| Compound | Case | Theory | Remark | ε(+2/0) − E_VBM of bixbyite In2O3 [eV] |
|---|---|---|---|---|
| O interstitial near the amorphous Al2O3/bixbyite In2O3(001) interface | 2.7 Å into amorphous Al2O3 from interface 2, bonded to 1 Al + 1 In + 1 O at charge +2 and to 2 Al + 2 In at charge -2 | r²SCAN | one site in one model; the glass itself may hold the carrier; not converged with the cell's size; its depth differs with its charge; the same calculation in HSE06 missed its lab check | 0.54 |